OH–Si(111) with one OH on every atop site, band of the Mo-O stretch of O bonded to Mo and Si (mixed with the Si-O stretch of O bonded to Mo and Si; bend of OH bonded to Si; one mode per cell) at the reacting site after the step O-H* + MoO2Cl2 → O-MoO2Cl* + HCl, cell area 1.2 nm² / PBEsol (remark: not checked against measurements; an idealized termination; the product may have lower forms) / infrared intensity (per cell, field normal to the surface): 120 km/mol
alpha-cristobalite SiO₂ (101) surface carrying 4.9 × 10¹⁴ single silanols/cm², band of the rock of CH3 bonded to Si (mixed with the antisymmetric Si-C stretch of CH3 bonded to Si; the 2nd highest in wavenumber of 3 such; 2 modes per cell) at the reacting site before the step O-SiMe3* + Al2Me6 → O-Al2Me5* + SiMe4 (earlier: SiMe3(NMe2) binds at O-H and loses NMe2 as HNMe2), cell area 1.6 nm² / PBEsol (remark: not checked against measurements; rough, from few k-points) / infrared intensity (per cell, summed over both in-plane directions): 75 km/mol
β-Si3N4(0001) with 6.0 NH2 and 6.0 NH per nm², band of the rock of NH2 bonded to Si (mixed with the bend of CH bonded to two C and Ru; 2 modes per cell) at the reacting site after the step N-H* + RuCp2 → N-Ru(C5H5)* + CpH, 1.5 nm² cell / r²SCAN+rVV10 (remark: not checked against measurements; the product may have lower forms) / infrared intensity (per cell, field normal to the surface): 43 km/mol
a-InGaZnO₄ with 6.9 surface OH sites per nm², band of the antisymmetric C-H stretch of CH3 bonded to N (the higher in wavenumber of 2 such; 2 modes per cell) at the reacting site before the step O-H* + O-SiMe2(NMe2)* → (O)2SiMe2* + HNMe2 (earlier: SiMe2(NMe2)2 binds at O-H and loses NMe2 as HNMe2), cell area 1.2 nm² / r²SCAN+rVV10 (remark: not checked against measurements; one small patch, and a learned potential made the glass) / infrared intensity (per cell, field normal to the surface): 4.2 km/mol